{"compound": "3C-SiC", "space_group": "F-43m", "system": "W on C's site, charge +2, W relaxed off the site", "method": "HSE06 (partly with r2SCAN force constants) + T-matrix", "remark": "not checked against measurements; the defect's scattering is probably a little low; a charged defect's resonance can depend on the cell's size; from a small supercell, whose images affect the defect strongly", "lowest phonon scattering resonance frequency (sharp or broad) from phase-shift analysis [THz]": 3.6}
{"compound": "diamond cubic silicon", "system": "interstitial boron atom, charge state -1", "method": "r2SCAN + T-matrix", "remark": "not checked against measurements; rough, as its electronic state depends on the k-points", "lowest phonon scattering resonance frequency (sharp or broad) from phase-shift analysis [THz]": 3.0}
{"compound": "alpha-gallia", "space_group": "R-3c", "system": "gallium-site arsenic, zero net charge", "method": "r2SCAN + T-matrix", "remark": "not checked against measurements", "lowest phonon scattering resonance frequency (sharp or broad) from phase-shift analysis [THz]": 2.9}
{"compound": "sapphire (aluminium oxide)", "system": "interstitial carbon atom, charge state -2", "method": "HSE06 (partly with r2SCAN force constants) + T-matrix", "remark": "not checked against measurements; the defect's scattering is probably a little low; a charged defect's resonance can depend on the cell's size", "lowest phonon scattering resonance frequency (sharp or broad) from phase-shift analysis [THz]": 3.9}
{"compound": "zinc-blende gallium(III) arsenide", "space_group": "F-43m", "system": "gallium-site silver, charge state -2", "method": "r2SCAN + T-matrix", "remark": "not checked against measurements; the defect's scattering is probably a little low; a charged defect's resonance can depend on the cell's size", "lowest phonon scattering resonance frequency (sharp or broad) from phase-shift analysis [THz]": 1.6}
{"compound": "cubic diamond (carbon)", "system": "substitutional magnesium, net charge: +1, number of unpaired electrons: 3", "method": "PBEsol (partly with r2SCAN force constants) + T-matrix", "remark": "not checked against measurements; leaves out scattering by the defect's spin or reorientation; from a small supercell, whose images affect the defect strongly", "lowest phonon scattering resonance frequency (sharp or broad) from phase-shift analysis [THz]": 6.1}
{"compound": "indium gallium zinc oxide", "space_group": "R3m", "system": "gallium-site zirconium, ordered structure, +1 charge state", "method": "HSE06 (partly with r2SCAN force constants) + T-matrix", "remark": "not checked against measurements; the defect's scattering is probably a little low; a charged defect's resonance can depend on the cell's size; the real, disordered material conducts heat much less well", "lowest phonon scattering resonance frequency (sharp or broad) from phase-shift analysis [THz]": 3.1}